Task: estimate the r²SCAN result for NiAs-type PtSn (space group P63/mmc) (-1% uniaxial strain along [11-20]) (remark: doubtful: it includes the strain energy of another functional's geometry).
Answer: E_strain -0.221 meV/atom

Q: What does PET-MAD-S 1.6+D3(BJ) (machine-learned potential) give for Ba3Y2S6 (space group I4/mmm) (+1.12% shear strain between [100] and [001])?
A: The E_strain is 0.158 meV/atom and the shear stress is 0.146 GPa.

Task: estimate the Buckingham (force field) result for rutile TiO2 (space group No. 136) (under biaxial strain of +1.5% in the (001) plane).
Answer: E_strain 6.232 meV/atom and average in-plane normal stress (+ tensile, − compressive) 6.433 GPa

Q: What does GFN1-xTB (tight binding) give for Ge5Si3 (space group R3m) (-1.5% biaxial strain in the (0001) plane)?
A: The E_strain is 5.317 meV/atom and the average in-plane normal stress (+ tensile, − compressive) is -2.477 GPa.

Q: What does PET-OMat-S (machine-learned potential) give for FeSi2 (space group P4/mmm) (+1.5% uniaxial strain along [100])?
A: The E_strain is 2.292 meV/atom and the longitudinal stress in uniaxial tension (+) or compression (−) is 3.870 GPa.

Task: estimate the r²SCAN result for Al2PAs (space group No. 160) (under biaxial strain of +1.2% in the (0001) plane).
Answer: E_strain 3.488 meV/atom and average in-plane normal stress (+ tensile, − compressive) 2.158 GPa

Q: What does PET-MAD-S 1.6 (machine-learned potential) give for WHfO4 (space group No. 4) (under biaxial strain of +1.5% in the (001) plane)?
A: The E_strain is 5.899 meV/atom and the average in-plane normal stress (+ tensile, − compressive) is 5.793 GPa.

Q: What does rev-vdW-DF2 give for a 2D sheet of SnZrS4 (uniaxial strain εyy = +1.6%, y in-plane and ⊥ shortest lattice vector)?
A: The E_strain is 1.691 meV/atom and the in-plane uniaxial stress (+ tensile, − compressive) is 0.845 N/m.

Task: estimate the MACE-MPA-0 (machine-learned potential) result for SmRuSi (space group P4/nmm) (+1.6% biaxial strain in the (001) plane).
Answer: E_strain 6.622 meV/atom and average in-plane normal stress (+ tensile, − compressive) 3.288 GPa

Q: What does EAM (force field) give for CoFe4 (space group No. 69) (under biaxial strain of +1% in the (001) plane)?
A: The E_strain is 2.393 meV/atom and the average in-plane normal stress (+ tensile, − compressive) is 3.232 GPa.

Q: What does r²SCAN give for La2TaNbO8 (space group C2) (-2.25% biaxial strain in the (100) plane)?
A: The E_strain is 9.346 meV/atom and the average in-plane normal stress (+ tensile, − compressive) is -4.838 GPa.

Task: estimate the PET-OMat-S (machine-learned potential) result for V2Ti4HfN7 (space group No. 160) (under biaxial strain of -0.75% in the (0001) plane).
Answer: E_strain 1.520 meV/atom and average in-plane normal stress (+ tensile, − compressive) -3.372 GPa

Q: What does GGA-PBE give for ZnMg3S4 (space group No. 221) (under biaxial strain of -2.25% in the (001) plane)?
A: The E_strain is 9.945 meV/atom and the average in-plane normal stress (+ tensile, − compressive) is -4.316 GPa.

Q: What does SevenNet-l3i5 (machine-learned potential) give for tetragonal rutile SnO2 (under biaxial strain of +1.2% in the (110) plane)?
A: The E_strain is 4.941 meV/atom and the average in-plane normal stress (+ tensile, − compressive) is 5.101 GPa.

Task: estimate the PET-OMAD-S (machine-learned potential) result for Mo3TaN4 (space group No. 10) (+2.25% strain along the [001] axis, no transverse cell relaxation).
Answer: E_strain 10.45 meV/atom and longitudinal stress in uniaxial tension (+) or compression (−) 14.89 GPa

Task: estimate the GGA-PBEsol result for AgNbO3 (space group P4/mbm) (+1% biaxial strain in the (001) plane).
Answer: E_strain 2.301 meV/atom and average in-plane normal stress (+ tensile, − compressive) 3.455 GPa

Q: What does PET-OMAD-S (machine-learned potential) give for Cs6OCl4 (space group No. 167) (uniaxial strain ∥ [11-20]: +1.6%)?
A: The E_strain is 0.464 meV/atom and the longitudinal stress in uniaxial tension (+) or compression (−) is 0.250 GPa.

Task: estimate the GGA-PBE result for TiZrMg2S6 (space group No. 146) (uniaxial strain ∥ [11-20]: -3%).
Answer: E_strain 5.129 meV/atom and longitudinal stress in uniaxial tension (+) or compression (−) -2.659 GPa

Task: estimate the GGA-PBEsol result for Ru2TiHfO8 (space group No. 10) (+2.4% strain along the [100] axis, no transverse cell relaxation).
Answer: E_strain 5.081 meV/atom and longitudinal stress in uniaxial tension (+) or compression (−) 6.649 GPa

Q: What does PET-OMat-S (machine-learned potential) give for clinoenstatite (MgSiO3) (space group No. 14) (uniaxial strain ∥ [100]: +3.6%)?
A: The E_strain is 7.717 meV/atom and the longitudinal stress in uniaxial tension (+) or compression (−) is 6.517 GPa.

Q: What does r²SCAN+D3(BJ) give for Sc2InN3 (space group P-3m1) (+3% biaxial strain in the (0001) plane, other dimensions held)?
A: The E_strain is 32.75 meV/atom and the average in-plane normal stress (+ tensile, − compressive) is 14.05 GPa.

Q: What does PET-OMat-S+D3(BJ) (machine-learned potential) give for GaInY2O6 (space group No. 187) (uniaxial strain ∥ [1-100]: +2%)?
A: The E_strain is 2.565 meV/atom and the longitudinal stress in uniaxial tension (+) or compression (−) is 3.013 GPa.

Task: estimate the PET-MAD-S 1.6 (machine-learned potential) result for ThCr2Si2-type Rh2BaAs2 (+2% strain along the [100] axis, no transverse cell relaxation).
Answer: E_strain 3.422 meV/atom and longitudinal stress in uniaxial tension (+) or compression (−) 2.573 GPa

Task: estimate the GGA-PBE result for Ga3AsSb2 (space group Imm2) (-0.5% uniaxial strain along [010]).
Answer: E_strain 0.191 meV/atom and longitudinal stress in uniaxial tension (+) or compression (−) -0.425 GPa

Task: estimate the GGA-PBEsol result for Ag2S (space group Cmcm) (+2.4% biaxial strain in the (100) plane, other dimensions held).
Answer: E_strain 2.914 meV/atom and average in-plane normal stress (+ tensile, − compressive) 1.001 GPa

Q: What does LDA give for a sheet of AuAlSe2 (+3% biaxial strain in its plane)?
A: The E_strain is 11.58 meV/atom and the average in-plane stress σ2D (+ tensile, − compressive) is 1.432 N/m.

Q: What does PBE+D3(BJ) give for GaIn2Se2S (space group No. 8) ((100) plane strained biaxially by +2.4%, remaining dimensions unchanged)?
A: The E_strain is 5.388 meV/atom and the average in-plane normal stress (+ tensile, − compressive) is 1.460 GPa.

Task: estimate the GGA-PBE result for Pb4SSeTe2 (space group No. 10) (shear strain of +3.6% between the [100] and [010] directions).
Answer: E_strain 3.396 meV/atom and shear stress 0.949 GPa

Task: estimate the GGA-PBEsol result for RuZrGe2Si2 (space group No. 5) (uniaxial strain ∥ [010]: -1%).
Answer: E_strain 0.584 meV/atom and longitudinal stress in uniaxial tension (+) or compression (−) -1.317 GPa

Task: estimate the SevenNet-0 (machine-learned potential) result for a 2D sheet of GaIn3S4 (under an in-plane biaxial strain of -0.5%).
Answer: E_strain 0.412 meV/atom and average in-plane stress σ2D (+ tensile, − compressive) -0.417 N/m

Q: What does GGA-PBEsol give for Ge2Si (space group No. 12) (under biaxial strain of -0.5% in the (010) plane)?
A: The E_strain is 0.615 meV/atom and the average in-plane normal stress (+ tensile, − compressive) is -0.875 GPa.

Task: estimate the GGA-PBE result for WTiO5 (space group No. 31) (shear strain of +4.5% between the [010] and [001] directions).
Answer: E_strain 4.623 meV/atom and shear stress 2.415 GPa